crystal, system, functional, remark, result
F_O defect in amorphous In₂O₃, "O site, d(O–In) = 2.15, 2.17, 2.20, 2.33 Å in the pristine structure", HISS, a learned potential made the glass; not checked against measurements; one site in one model, "Fermi level, counted upwards from the conduction band minimum, at which the ion takes two electrons and parts into a neutral O vacancy and a distant ion (charge +1) 0.47 eV"
amorphous InGaZnO₄ with a low mass density of 5.24 g cm⁻³, "Zn atom (bonded to 3 O; to 4 O without the defect; 2.84 Å from the defect) at an O vacancy with one H 2.5 Å away (charge -1; as H on metal; the missing O was bonded to 1 In and 2 Zn; the metals nearest to the vacant site are Zn at 1.2 Å, In at 1.9 Å, Zn at 2.8 Å, Ga at 3.1 Å and Ga at 3.4 Å)", r2SCAN meta-GGA, "not checked against measurements; a learned potential made the glass; metals trap two of the electrons, and in HSE06 such forms are almost never as stable as charge +1; without the cell's charged background, about 0.2 eV higher per unit of positive charge; with the core hole its sign may differ", "initial-state Zn 1s core-level binding energy shift relative to the Zn average in the defect-free film 1.05 eV; initial-state contribution to the Zn 1s binding energy shift, referenced to the same atom with no defect present 1.26 eV"
cleavage of Si₂H₆* into SiH₃SiH₂* + H* on a NiSi₂(111) slab terminated by Si and pre-covered by 5.2 CH₂CHCH₂ per nm², periodic surface cell of 1.15 square nanometres, rev-vdW-DF2, this method missed its lab check on clean surfaces' barriers; the layer has a lower arrangement that the search missed; the surface itself rearranges; counts from the reactant's rearranged layer; the search may have missed a lower arrangement of the layer, "ETS − E(gas-phase reactant) 1.19 eV; transition-state destabilization relative to the clean surface, both energies referenced to the gas (positive = less stable) 1.00 eV"
tetragonal (P42/nmc) ZrO2 with Mg on 6.25% of the cation sites and Mo on 6.25% of the cation sites, "stress-free, one quasi-random Zr28Mg2Mo2O64 cell", DFT-LDA, "the same calculation in r2SCAN+rVV10 missed its lab check; the tetragonal cell is distorted, and is tetragonal only on average; the cell is held, and may deform if free", "average low-frequency dielectric constant at constant strain 39.5; smallest principal static relative permittivity, strain-clamped 23.1; intermediate principal value of the clamped static dielectric tensor 41.6; largest principal static dielectric constant at fixed strain 53.6"